{"compound": "ZrGeO4 (zirconium germanate)", "space_group": "I41/amd", "method": "DFT-PBEsol", "orientationally averaged electronic relative permittivity ε_r,∞": 4.519, "static refractive index n(0) averaged over directions": 2.126, "optical birefringence (extraordinary minus ordinary)": 0.108}
{"compound": "Po3Bi2", "space_group": "R-3m", "system": "two-dimensional crystal, 2 layers", "method": "r2SCAN+D3(BJ)", "E_vac − E_CBM [eV]": 4.47}